Simulation summary

r²SCAN predicts that orthorhombic AlRu2Sc2 (Immm, #71) ((001) biaxial strain, ε_∥ = +1.6%, ε_⊥ = 0) has a min. optical phonon freq. at Γ (imag. as negative) of 107.4 cm^-1.
GGA-PBEsol predicts that cubic InTe (indium monotelluride) (Fm-3m, #225) (-2.4% (111) biaxial strain) has a min. optical phonon freq. at Γ (imag. as negative) of 93.54 cm^-1.